CaMgPb (space group Pnma) | PET-OMAD-S (machine-learned potential) (remark: without LO-TO splitting) | highest phonon wavenumber at q = 0 (without LO–TO splitting) 226 cm^-1
PbZrO3 (space group P21/m), at 12 GPa | GGA-PBEsol (remark: without LO-TO splitting) | highest phonon wavenumber at q = 0 (without LO–TO splitting) 680 cm^-1
TaWMo2 (space group C2/m) | EAM (force field) (remark: without LO-TO splitting) | highest phonon wavenumber at q = 0 (without LO–TO splitting) 265 cm^-1
LuZrPd2Sb2 (space group P-3m1), on the lattice of LaZrPd2Sb2 | MACE-MPA-0 (machine-learned potential) (remark: without LO-TO splitting) | highest phonon wavenumber at q = 0 (without LO–TO splitting) 158 cm^-1
SnBiSe3 (space group R-3) | r2SCAN+D3(BJ) (remark: without LO-TO splitting) | highest phonon wavenumber at q = 0 (without LO–TO splitting) 236 cm^-1
γ-iron disilicide, +3.6% biaxial strain in the (001) plane | HSE (remark: without LO-TO splitting) | highest phonon wavenumber at q = 0 (without LO–TO splitting) 345 cm^-1
CsPN2 (space group Fd-3m) | r²SCAN (remark: without LO-TO splitting) | highest phonon wavenumber at q = 0 (without LO–TO splitting) 1170 cm^-1
LaCeIr2Ga6 (space group Amm2) | MACE-MPA-0 (machine-learned potential) (remark: without LO-TO splitting) | highest phonon wavenumber at q = 0 (without LO–TO splitting) 239 cm^-1
CaCrMnP2 (space group I-4m2), +3% biaxial strain in the (100) plane | PET-OMat-S (machine-learned potential) (remark: without LO-TO splitting) | highest phonon wavenumber at q = 0 (without LO–TO splitting) 387 cm^-1
TiPtNiZn (space group I-4m2), -1.5% uniaxial strain along [100] | HSE (remark: without LO-TO splitting) | highest phonon wavenumber at q = 0 (without LO–TO splitting) 280 cm^-1
ZrGe3S2Se6 (space group Pm) | rVV10 (remark: without LO-TO splitting) | highest phonon wavenumber at q = 0 (without LO–TO splitting) 301 cm^-1
HfZrN2O (space group I4mm) | r²SCAN (remark: without LO-TO splitting) | highest phonon wavenumber at q = 0 (without LO–TO splitting) 790 cm^-1